tetragonal BiCoRh₂ (space group #139); SevenNet-l3i5 (machine-learned potential); mean atomic volume 16 Å3/atom